DFT results

DFT-r2SCAN run on YGeSbTe4 (Pnma) finished: magnetic moment = 0.00 μ_B/atom